DFT results

Formula, Space group, Case, Functional, Remark, Quadrupole coupling eQVzz/h of ¹¹⁵In [MHz], Net spin on the atom (in its Voronoi cell) [electrons]
GaInO4Zn, P2/m, "Hf-O pair (Hf_In–O_i), Ga and Zn ordered in rows, charge 0, spin 1/2, on the In site with 6 O at a mean 2.19 Å, about Cs symmetry, nucleus: In with 6 O at 2.09 to 2.25 Å, 4.45 Å from the atom with the most spin, mean of 2 alike", PBEsol on HSE06 geometries, this charge is never the stable one, 220, 0.003
bixbyite In2O3, -, "Ga-vacancy pair (Ga_In–V_In), charge 0, spin 1/2, on the In site with 6 O at a mean 2.19 Å and the In site with 6 O at a mean 2.19 Å, about C1 symmetry, nucleus: In with 6 O at 2.09 to 2.49 Å, 2.49 Å from the atom with the most spin", r2SCAN on HSE06 geometries, -, 261, -0.001